Simulation summary

AgAu2 in Immm by r2SCAN → calculated band-gap energy 0.0 eV
Al1 Cu1 Mg3 Pd1 Y3 in P-6 by r2SCAN → lightness (L*) 84, a* (CIELAB colour) -3, colour coordinate b* 6, colour coordinate C* (CIELAB) 7
Br8 Na1 V3 in R-3m by HSE06 → maximum absolute local magnetic moment on V (atomic-sphere integration) 2.55 μ_B
Fe1 Sn4 Y2 in Amm2 by r2SCAN → largest sphere-integrated spin magnetisation 2.33 μ_B
Cl2 Cr1 F1 Ga1 in P4/mmm by HSE06 → calculated minimum direct band gap 2.92 eV
C2H18MgN2O12S2 in P-1 by r2SCAN+rVV10 → principal EFG component Vzz at the N site 2.63 ×10²¹ V/m², N-site field-gradient asymmetry parameter 0.28, magnitude of the N quadrupole coupling constant 1.30 MHz, maximum nitrogen nuclear quadrupole resonance (NQR) frequency 1.06 MHz, principal EFG component Vzz at the Mg site 0.39 ×10²¹ V/m², Mg-site field-gradient asymmetry parameter 0.99
C5H12CdCl3N in Cc by r2SCAN+rVV10 → ratio of bulk modulus to shear modulus 1.84, longitudinal wave velocity 3.71 km s⁻¹, transverse sound velocity 2.08 km s⁻¹, mean sound speed 2.32 km s⁻¹, Debye temperature TD 316 K, minimum lattice contribution to the thermal conductivity 0.92 W/m·K
N1 Nb2 in Pnnm by r2SCAN → real relative permittivity (n² − k²) at 633 nm 3.1, ε2 at 633 nm 20
C14H15NO3S in P21 by r2SCAN+rVV10 → hull distance 211 meV per atom, cohesive energy of the solid 4.87 eV per atom, density 1.41 g/cm^3
La2Pt4CuZn3 in P-4m2 by r2SCAN → distance between the nearest platinum and zinc atoms 2.50 Å, distance between the nearest platinum and copper atoms 2.57 Å, distance between the nearest lanthanum and platinum atoms 3.19 Å
Ce1 K1 Pb2 Se4 in P2/m by r2SCAN+rVV10 shifted to the HSE06 gap → calculated absorption onset relative to the band gap 0.66 eV, direct absorption edge (α = 10 μm⁻¹) 3.30 eV, direct absorption coefficient at 589 nm 0.012 per μm, ideal solar cell efficiency for a 0.5 μm thick absorber with direct absorption only 9.0 %
S2 Sr1 Zn1 in Pnma by r2SCAN → hydrostatic pressure coefficient of the energy gap -105 meV/GPa, calculated band-gap deformation potential dE_g/d ln V 4.58 eV, calculated direct-gap volume deformation potential aV 4.58 eV, bulk modulus under hydrostatic loading 43.7 GPa
Ir1 Mn3 in P63/mmc by r2SCAN → calculated band-gap energy 0.0 eV; vs experiment: Ir1 Mn3 (L12 (AuCu3 type), Pm-3m): band gap = 0 eV (metallic, no gap)
Ag6 Ga3 La2 in P-62m by r2SCAN → real relative permittivity (n² − k²) at 633 nm -12, ε2 at 633 nm 15
Ce2 N5 P1 Sr1 in I4/mcm by r2SCAN → ratio of bulk modulus to shear modulus 1.82, longitudinal wave velocity 6.50 km s⁻¹, transverse sound velocity 3.66 km s⁻¹, mean sound speed 4.07 km s⁻¹, Debye temperature TD 511 K, minimum lattice contribution to the thermal conductivity 1.4 W/m·K
Cu1 Ni2 Ta1 in I4/mmm by r2SCAN → Im ε_inter at ħω = 3 eV 22, Im ε_inter at ħω = 5 eV 11